{"compound": "Ga2Al2N3As", "space_group": "Pm, monoclinic", "method": "PBEsol", "distance from aluminum to the closest atom in its first coordination shell [Å]": 1.846, "longest Al–neighbour distance in the first coordination sphere [Å]": 2.010}